{"formula": "initially bare TiN(100), then modified (added O: 1.4 per nm²)", "case": "recoil ejection of TiO from the surface, kick along the outward normal to the group TiO as a whole, which has 5 Ti-N bonds to the surface and whose Ti lies 1.66 Å below the highest atom, 0.71 nm² cell at 0 K, one trajectory after a recoil of 7.891 eV", "xc": "r2SCAN molecular dynamics", "magnetisation integrated within the TiO group's atomic spheres at t = 10.48 fs [Bohr magnetons]": 0.00, "magnetisation integrated within the TiO group's atomic spheres at t = 22.87 fs [Bohr magnetons]": 0.52, "magnetisation integrated within the TiO group's atomic spheres at t = 38.42 fs [Bohr magnetons]": 0.80, "magnetisation integrated within the TiO group's atomic spheres at t = 58.07 fs [Bohr magnetons]": 1.00, "magnetisation integrated within the TiO group's atomic spheres at t = 86.14 fs [Bohr magnetons]": 1.10, "magnetisation integrated within the TiO group's atomic spheres at t = 119.82 fs [Bohr magnetons]": 1.13}